Simulation summary

When TiNbInC [P-6m2] is calculated with PET-OMat-S (machine-learned potential), the shear modulus (Hill average) is 89.33 GPa, the Young's modulus (Hill average) is 218.1 GPa, the elastic constant C11 is 247.7 GPa, the elastic constant C12 is 64.31 GPa, the elastic constant C13 is 75.20 GPa and the elastic constant C33 is 247.1 GPa.